* Ag3NbSe2Te2 in Cmm2: DFT (PBEsol) volume 30 Å³/atom
* K4Sr4AsPBi2 in No. 107: optB88-vdW electron effective mass 0.19 m_e
* BN in No. 42, +3.6% shear deformation between [001] and [010]: BEEF-vdW (remark: doubtful: it relaxed to a cell whose proportions differ from the given one's by over 8%) computed band gap 4.1 eV [experimental value: unstrained BN (phase not stated): band gap = 6.4 eV (300 K, indirect)]
* B1 ZnO: r2SCAN meta-GGA (remark: doubtful: two programs disagree under PBEsol) mean lattice thermal conductivity at 300 K 10.76 W/(m K), mean lattice thermal conductivity at 300 K with a single isotope of each element 10.91 W/(m K) [experimental value: ZnO (hexagonal, P63mc): thermal conductivity = 54 W/(m K) (300 K, mean over crystal axes)]
* K2LuAlO4 in P2/m: HSE06 hybrid DFT computed smallest direct gap 4.929 eV
* HgBe3S2Se2 in No. 25, +0.8% isotropic strain within the (001) plane: SCAN+rVV10 energy relative to the unstrained cell 0.850 meV/atom, mean in-plane stress, positive in tension 0.959 GPa
* Cs2Li4PSb in No. 25: r2SCAN meta-GGA volume 29 Å³/atom
* Sc2B2O4SeS in Cm, on the lattice of Y2B2O4SeS: r2SCAN meta-GGA computed band gap 2.3 eV
* Ca3MgTe4 in No. 221: optB88-vdW volume 31 Å³/atom
* TaAlCu4 in No. 216: HISS lowest optical phonon at the zone centre (negative if imaginary) 67.53 cm⁻¹
* Zn6TiO8 in No. 225, under uniaxial strain of +0.75% in the [111] direction: DFT (PBEsol) volume 10 Å³/atom
* RbAuS2 in P4/mbm: SevenNet-l3i5 (machine-learned potential) shear modulus (Hill average) 8.40 GPa, Young's modulus (Hill average) 22.33 GPa, elastic constant C11 28.50 GPa, elastic constant C12 14.60 GPa, elastic constant C13 11.50 GPa, elastic constant C33 76.99 GPa
* CsLiTeCl6 in No. 149: r2SCAN meta-GGA (remark: without LO-TO splitting) highest zone-center phonon 301 cm-1
* Ca4LaB3O10 in No. 8, at 7.5 GPa: HSE06 hybrid DFT computed band gap 6.4 eV
* BaMn2As2O in No. 123: DFT (PBEsol) density of states within about 0.4 eV of the Fermi level 0.619 states/eV per atom, shear modulus (Hill average) 30.25 GPa, Young's modulus (Hill average) 78.64 GPa, largest spin moment on one atom 3.022 μB, Poisson's ratio (Hill average) 0.300, longitudinal speed of sound in a polycrystal 4.046 km/s
* WV2C2 in No. 166: vdW-DF3-opt1 formation energy -0.3 eV/atom